Calculated properties

rutile SnO2 in P4_2/mnm, pair made of a H interstitial and In substituting for Sn (H_i–In_Sn), charge +1, spin 1/2, about C1 symmetry, nucleus: Sn with 6 O at 2.01 to 2.18 Å, 2.18 Å from the atom with the most spin by r²SCAN on HSE06 geometries => spin-up minus spin-down electron count in the atom's Voronoi cell -0.007 electrons
wet-etch step in which H3PO4 in water breaks the Ta-O bond of the Ta2O5 cluster model TaO(OH)2-OTaO(OH)2, 1 further explicit water, etchant at 1 mol/L, an alternative to the lowest path found, a path on which the metal first binds the new group by LC-ωPBE-D3(BJ)/SMD//B3LYP-D4 (remark: this method missed its lab check; the metal has fewer neighbors than in many solids, so may react far more easily than its film; the metal may hold too few waters; ωB97M-V's barriers on metals are below measured ones; forms with a further bridge, which can be much lower, were left out) => maximum Gibbs energy rise from the reactants or any minimum to a later transition state at 25 °C 69.3 kJ/mol
β-Si3N4 in P6_3/m, Rh substituting for Si (RhSi), charge -2, spin 3/2, about Cs symmetry, nucleus: N with 2 Si at 1.64 Å and 1 Rh at 2.04 Å, 2.04 Å from the atom with the most spin, mean of 2 alike by HSE => isotropic part of the nitrogen-14 hyperfine tensor 5.85 MHz, axial part b of the ¹⁴N hyperfine interaction (A∥ = a_iso + 2b) 1.38 MHz, e²Qq/h (¹⁴N) -1.44 MHz, asymmetry parameter η 0.16, spin-up minus spin-down electron count in the atom's Voronoi cell 0.133 electrons, local s-channel spin population (PAW-sphere projection) 0.007 electrons
wurtzite ZnO in P63mc, Rh on Zn's site, charge +2, spin 1/2, about Cs symmetry, nucleus: O with 1 Rh at 1.93 Å and 3 Zn at 2.00 to 2.09 Å, 1.93 Å from the atom with the most spin, mean of 2 alike by r²SCAN on HSE06 geometries (remark: in a test radical the isotropic part was over 25% off the all-electron value) => ¹⁷O hyperfine coupling (Axx + Ayy + Azz)/3 -41.2 MHz, axial component of the ¹⁷O hyperfine tensor, (A∥ − A_iso)/2 -22.2 MHz
amorphous phase of In-Ga-Zn-O with 1:2:1 cation stoichiometry, O atom (neighbours Zn at 1.91 Å (which has 4 O), Zn at 1.92 Å (4 O), Zn at 1.94 Å (3 O); 2.69 Å from the defect) at an O vacancy with one H 3.4 Å away (charge 0; as H on metal; the missing O was bonded to 1 In, 2 Ga and 1 Zn; the metals nearest to the vacant site are In at 1.8 Å, Zn at 2.0 Å, Ga at 2.5 Å, Ga at 3.2 Å and Ga at 3.3 Å) by r²SCAN (remark: not checked against measurements; a learned potential made the glass; this form is never the stable one in HSE06) => contact hyperfine parameter for O-17 -50.0 MHz, ¹⁷O HFC tensor principal value of least magnitude -38.1 MHz, principal value of A(¹⁷O) with the second-largest magnitude -38.3 MHz, ¹⁷O HFC tensor principal value of greatest magnitude -73.5 MHz
product complex of the gas-phase ligand exchange Pt(acac)2 + SiH2Cl2 → PtH(acac) + SiHCl2OC(CH3)(CHC(CH3)(O)), singlet; acac: acetylacetonate by r²SCAN-D4//ωB97X-D3(BJ) (remark: not checked against measurements) => relative enthalpy ΔH at 298 K (isolated reactants taken as zero) -69.2 kJ/mol
Al3Sc in Pm-3m, interstitial C next to a vacancy of Sc by r²SCAN (remark: not checked against measurements; probably only metastable against splitting into two defects) => formation energy relative to the most stable C site in the extreme Al-rich limit, where a native defect has zero formation energy 0.19 eV, formation energy relative to the most stable C site in the extreme Sc-rich limit, where a native defect has zero formation energy 2.78 eV, formation energy relative to the most stable C site, at the midpoint of the chemical potential range 1.48 eV
ligand-exchange pathway from VOCl3 + Al(C2H5)3 to VO(C2H5)Cl2 + Al(C2H5)2Cl in the gas phase by PW6B95-D3(BJ) on a saddle from the learned potential OrbMol-v2 (remark: not checked against measurements; DFT didn't confirm this saddle) => electronic energy of the transition structure in step 2 of the 2-step singlet mechanism referenced to the isolated reactants -63.5 kJ/mol